Simulation summary

crystal, space group, theory, remark, result
Hf2Ti2O, P4/mmm, PBEsol, -, elastic stiffness coefficient c33 271.0 GPa; elastic stiffness coefficient c44 93.49 GPa; Hill-averaged Poisson ratio 0.282; longitudinal acoustic velocity (polycrystalline average) 5.042 km s⁻¹; transverse sound velocity vt of the polycrystalline aggregate 2.780 km s⁻¹; Debye temperature derived from elastic moduli 368.9 K
Al2ZnAuY, "I4mm, #107", PBEsol, -, "elastic stiffness coefficient c33 148.1 GPa; elastic stiffness coefficient c44 53.30 GPa; Drude plasma energy ħω_p averaged over directions 5.359 eV; in-plane Drude plasma frequency 5.483 eV; c-axis Drude plasma frequency 5.102 eV; product of resistivity and electron mean free path, averaged over directions 13.13 10⁻¹⁶ Ω m²"
HgMg6O7, "I4/mmm, #139", PBEsol, -, elastic stiffness coefficient c33 190.2 GPa; elastic stiffness coefficient c44 74.46 GPa; Hill-averaged Poisson ratio 0.275; longitudinal acoustic velocity (polycrystalline average) 6.831 km s⁻¹; transverse sound velocity vt of the polycrystalline aggregate 3.804 km s⁻¹; Debye temperature derived from elastic moduli 577.7 K
NiRuLaP2, "I-4m2, #119", PBEsol, -, "elastic stiffness coefficient c33 138.4 GPa; elastic stiffness coefficient c44 41.04 GPa; Drude plasma energy ħω_p averaged over directions 3.155 eV; in-plane Drude plasma frequency 3.367 eV; c-axis Drude plasma frequency 2.683 eV; product of resistivity and electron mean free path, averaged over directions 15.23 10⁻¹⁶ Ω m²"
ZnCa4, "I4/mmm, #139", PBEsol, -, elastic stiffness coefficient c33 34.10 GPa; elastic stiffness coefficient c44 15.55 GPa; Hill-averaged Poisson ratio 0.242; longitudinal acoustic velocity (polycrystalline average) 4.293 km s⁻¹; transverse sound velocity vt of the polycrystalline aggregate 2.504 km s⁻¹; Debye temperature derived from elastic moduli 256.6 K
Rh2LaBaGe2, "P4mm, #99", HSE06, doubtful: it relaxed to a cell whose proportions differ from the given one's by over 8%, elastic stiffness coefficient c33 16.45 GPa; elastic stiffness coefficient c44 18.24 GPa; Hill-averaged Poisson ratio 0.183; longitudinal acoustic velocity (polycrystalline average) 3.121 km s⁻¹; transverse sound velocity vt of the polycrystalline aggregate 1.944 km s⁻¹; Debye temperature derived from elastic moduli 216.3 K
Li2BaO2, P-3m1, PBEsol, -, elastic stiffness coefficient c33 168.2 GPa; elastic stiffness coefficient c44 40.64 GPa; longitudinal acoustic velocity (polycrystalline average) 4.764 km s⁻¹
La3ZnGa2, P4/mmm, HSE06, -, elastic stiffness coefficient c33 80.38 GPa; elastic stiffness coefficient c44 39.04 GPa; Hill-averaged Poisson ratio 0.257; longitudinal acoustic velocity (polycrystalline average) 3.797 km s⁻¹; transverse sound velocity vt of the polycrystalline aggregate 2.172 km s⁻¹; Debye temperature derived from elastic moduli 239.6 K
Al5Cu4Ru, "P4/m, #83", PBEsol, -, elastic stiffness coefficient c33 214.1 GPa; elastic stiffness coefficient c44 108.7 GPa; Hill-averaged Poisson ratio 0.284; longitudinal acoustic velocity (polycrystalline average) 6.299 km s⁻¹; transverse sound velocity vt of the polycrystalline aggregate 3.459 km s⁻¹; Debye temperature derived from elastic moduli 489.3 K
MgCaSe2, R3m, PBEsol, -, elastic stiffness coefficient c33 68.31 GPa; elastic stiffness coefficient c44 1.93 GPa; Hill-averaged Poisson ratio 0.430
Pb4Si3C, "P3m1, #156", PBEsol, -, elastic stiffness coefficient c33 107.2 GPa; elastic stiffness coefficient c44 20.93 GPa; Hill-averaged Poisson ratio 0.294; longitudinal acoustic velocity (polycrystalline average) 3.437 km s⁻¹; transverse sound velocity vt of the polycrystalline aggregate 1.856 km s⁻¹; Debye temperature derived from elastic moduli 206.4 K
NbCo2Si2, "I4/mmm, #139", PBEsol, -, elastic stiffness coefficient c33 389.7 GPa; elastic stiffness coefficient c44 107.7 GPa; Hill-averaged Poisson ratio 0.276; longitudinal acoustic velocity (polycrystalline average) 7.309 km s⁻¹; transverse sound velocity vt of the polycrystalline aggregate 4.065 km s⁻¹; Debye temperature derived from elastic moduli 581.1 K